When YSc4S5 (Immm) is calculated with r²SCAN, the K0 is 104 GPa.
We ran r²SCAN on Hf2Pd3Ag (P4mm, #99) and found that its K0 is 162 GPa.
When ordered Hf0.375Zr0.625N (R-3m, #166) is calculated with r²SCAN, the K0 is 268 GPa.
We ran r²SCAN on CdSe2O5 (C2/c, #15) and found that its K0 is 37 GPa.
When Y2IrPt3Ge4 (P-4m2, #115) is calculated with r²SCAN, the K0 is 156 GPa.
When RbCuSe4 (P212121, #19) is calculated with r2SCAN+rVV10, the K0 is 21 GPa.
We ran r²SCAN on La2PdZn5 (Cmcm, #63) and found that its K0 is 74 GPa.
When Ca2Pt2Ga (C2/c, #15) is calculated with r²SCAN, the K0 is 84 GPa.